{"compound": "the aqueous cleavage of the Si-C bond of SiF3-CH2OH (a cluster model of a low-k film, as made or after a plasma) by HF2⁻", "system": "3 further explicit waters, etchant at 1 mol/L, associative path", "method": "ωB97M-V/SMD//B3LYP-D4", "remark": "this method missed its lab check", "overall free-energy barrier ΔG‡ (25 °C, largest climb from the reactants or any earlier minimum) [kJ mol⁻¹]": 105.0, "log10 of the Eyring rate constant per bond (s⁻¹) at 25 °C and 1 M etchant": -5.6, "base-10 logarithm of the second-order rate constant per bond in L/(mol·s) from the Eyring equation at 25 °C and infinite dilution": -1.8}
{"compound": "aqueous cleavage of the Ge-Ge bond of Ge(OGeH3)2(GeH3)-GeH3 (a cluster model of germanium under its native oxide) by HF2⁻", "system": "3 further explicit waters, etchant at 1 mol/L, direct path with no adduct", "method": "PBE0-D3(BJ)/SMD//B3LYP-D4", "remark": "this method missed its lab check; ωB97M-V's barriers for Ge and SiGe are far above those from measured etch rates", "overall free-energy barrier ΔG‡ (25 °C, largest climb from the reactants or any earlier minimum) [kJ mol⁻¹]": 125.8, "log10 of the Eyring rate constant per bond (s⁻¹) at 25 °C and 1 M etchant": -9.3}
{"compound": "the aqueous cleavage of the Si-P bond of SiF3-PH2 (a cluster model of phosphorus-doped silicon) by F⁻", "system": "3 further explicit waters, etchant at 1 mol/L, associative path", "method": "PBE0-D3(BJ)/SMD//B3LYP-D4", "remark": "this method missed its lab check", "overall free-energy barrier ΔG‡ (25 °C, largest climb from the reactants or any earlier minimum) [kJ mol⁻¹]": 52.4, "log10 of the Eyring rate constant per bond (s⁻¹) at 25 °C and 1 M etchant": 3.6}
{"compound": "Si–N bond cleavage in the silicon nitride cluster model Si(NHSiH3)2F-NHSiH3 by HF with H3PO4 in aqueous solution", "system": "3 further explicit waters, etchant at 1 mol/L, its parts already together, associative path", "method": "ωB97M-V/C-PCM//B3LYP-D4", "remark": "this method missed its lab check; another of the molecules may react from a side branch more easily; rough, as its top isn't a saddle; ωB97M-V's Si-N barriers are far below those from measured etch rates", "overall free-energy barrier ΔG‡ (25 °C, largest climb from the reactants or any earlier minimum) [kJ mol⁻¹]": 48.8, "per-bond log10 TST rate (rate in s⁻¹) for 1 M preassociated etchant at T = 25 °C": 4.2}
{"compound": "the aqueous cleavage of the Si-Si bond of SiH2(SiH3)-SiH3 (a cluster model of silicon) by HF", "system": "6 further explicit waters, etchant at 1 mol/L, associative path", "method": "r2SCAN-D4/SMD//B3LYP-D4", "remark": "this method missed its lab check", "overall free-energy barrier ΔG‡ (25 °C, largest climb from the reactants or any earlier minimum) [kJ mol⁻¹]": 105.5, "log10 of the Eyring rate constant per bond (s⁻¹) at 25 °C and 1 M etchant": -5.7}
{"compound": "cleavage of the Si–N bond by aqueous OH⁻ in the SiF3-NHCH3 cluster model of SiCN", "system": "3 further explicit waters, etchant at 1 mol/L, a second alternative to the lowest path found, associative path", "method": "ωB97M-V/SMD//B3LYP-D4", "remark": "this method missed its lab check; ωB97M-V's Si-N barriers are far below those from measured etch rates", "overall free-energy barrier ΔG‡ (25 °C, largest climb from the reactants or any earlier minimum) [kJ mol⁻¹]": 41.4}
{"compound": "Si-H bond oxidation by H2O2 in aqueous solution (Si cluster model Si(SiH3)3-H)", "system": "2 further explicit waters, etchant at 1 mol/L, an alternative to the lowest path found, one-step oxidation", "method": "LC-ωPBE-D3(BJ)/SMD//B3LYP-D4", "remark": "this method missed its lab check; a closed shell was kept, though an open one is lower", "overall free-energy barrier ΔG‡ (25 °C, largest climb from the reactants or any earlier minimum) [kJ mol⁻¹]": 201.0}
{"compound": "cleavage by aqueous H3PO4 of the P–O bond in the PSG cluster model PO(OH)2-OPO(OH)2", "system": "3 further explicit waters, etchant at 1 mol/L, an alternative to the lowest path found, associative path", "method": "LC-ωPBE-D3(BJ)/SMD//B3LYP-D4", "remark": "this method missed its lab check", "overall free-energy barrier ΔG‡ (25 °C, largest climb from the reactants or any earlier minimum) [kJ mol⁻¹]": 110.2}